Computed values

- TiAl (110) [P4/mmm]/CaS (100) [Fm-3m] stack: r²SCAN+rVV10 closest atomic contact across the interface 2.59 Å, potential step due to the interface dipole 1.39 eV
- Al (100) [Fm-3m]/ZnP2 (001) [P4_32_12] stack: r²SCAN+rVV10 closest atomic contact across the interface 2.46 Å, potential step due to the interface dipole 0.249 eV
- LaZn (110) [Pm-3m]/ZnS (110) [F-43m] stack: r²SCAN+rVV10 closest atomic contact across the interface 2.71 Å, potential step due to the interface dipole -1.20 eV
- Ir (111) [Fm-3m]/B6P (10-11) [R-3m] stack, lattice match 2: r²SCAN+rVV10 closest atomic contact across the interface 2.18 Å, potential step due to the interface dipole -0.397 eV
- P42/mnm ZnF2(101) on P3221 SiO2(10-10): r²SCAN+rVV10 closest atomic contact across the interface 1.63 Å
- PtCoO2 (0001) [R-3m]/Al2O3 (0001) [R-3c] stack: r²SCAN+rVV10 closest atomic contact across the interface 2.34 Å, potential step due to the interface dipole 2.83 eV
- Pd2B (101) [Pnnm]/CuGaS2 (101) [I-42d] stack: r²SCAN+rVV10 closest atomic contact across the interface 1.94 Å, potential step due to the interface dipole 0.475 eV
- Fm-3m LaSb(100) on P42/mnm SnO2(100), fit 3: r²SCAN+rVV10 closest atomic contact across the interface 2.25 Å, potential step due to the interface dipole -2.24 eV
- Nb5N6 (0001) [P6_3/mcm]/InSb (111)B [F-43m] stack, lattice match 2: r²SCAN+rVV10 closest atomic contact across the interface 2.59 Å, potential step due to the interface dipole -0.460 eV
- TiN (100) [Fm-3m]/ZrOS (100) [P2_13] stack: r²SCAN+rVV10 closest atomic contact across the interface 2.08 Å, potential step due to the interface dipole -0.239 eV
- WC (10-10) [P-6m2]/InAs (110) [F-43m] stack: r²SCAN+rVV10 closest atomic contact across the interface 1.98 Å, potential step due to the interface dipole 1.03 eV
- P63/mcm Ti5Si3(10-10) on P21/m ZrS3(001): r²SCAN+rVV10 closest atomic contact across the interface 2.34 Å, potential step due to the interface dipole -0.963 eV